Q: What does DFT (r2SCAN) give for Si: the Si(001) surface with 2 B, 1 P and 2 H added, and 2 Si removed, structure 4d4708?
A: The energy change from the start is -4.14 eV.